Calculated properties

crystal	system	functional	remark	result
the gas-phase ligand exchange Cu(hfac)(cod) + BH3 → CuH(cod) + BH2OC(CF3)(CHC(CF3)(O))	cod: 1,5-cyclooctadiene, hfac: hexafluoroacetylacetonate	transition-state theory with Eckart tunneling on ωB97M-V//ωB97X-D3(BJ)	not checked against measurements	log10 k_HPL at 100 °C (k in cm³/molecule/s) -23.9; log10 k_HPL at 200 °C (k in cm³/molecule/s) -21.7; log10 k_HPL at 300 °C (k in cm³/molecule/s) -20.2; log10 k_HPL at 400 °C (k in cm³/molecule/s) -19.2
substrate-free ZrO2 film 6 cation layers thick, cut parallel to the (-111) plane of the monoclinic P21/c crystal	clean surfaces, 1 Be substituting for Zr and 1 O vacancy per 44 Å² cell, dopants in the central layers	r2SCAN+rVV10	not checked against measurements; the k-mesh can miss a band edge	higher of the two faces' vacuum levels minus the valence band edge energy 6.80 eV; E_vac − E_VBM at the surface with the lower E_vac 6.48 eV; electron affinity (EA) at the higher-vacuum-level face 3.42 eV; lower-vacuum-level-side electron affinity 3.11 eV; calculated E_g (counting any surface states) 3.37 eV